Simulation summary

hexagonal WHfS$_2$Te$_2$ (P-6m2); r2SCAN+rVV10; calculated bandgap energy 0.00 eV